DFT results

r2SCAN+rVV10 run on V₂OF₈ (P2/c) finished: nearest-neighbour V–O distance = 1.61 angstrom, nearest-neighbour V–F distance = 1.69 angstrom
r²SCAN run on Li₃Ag₄Zn₂ (P-3m1) finished: interband contribution to ε_2 at 0.5 eV = 100, interband contribution to ε_2 at 0.75 eV = 46, interband contribution to ε_2 at 1 eV = 24, interband contribution to ε_2 at 1.25 eV = 16, interband contribution to ε_2 at 1.5 eV = 8.8, interband contribution to ε_2 at 2 eV = 3.5
r²SCAN run on Zr₂Pd₃Pt₃ (Pmmm) finished: interband contribution to ε_2 at 3 eV = 25, interband contribution to ε_2 at 5 eV = 9.3
HSE run on FrTl₅F₆ (C2/m) finished: calculated VBM–CBM gap = 4.00 eV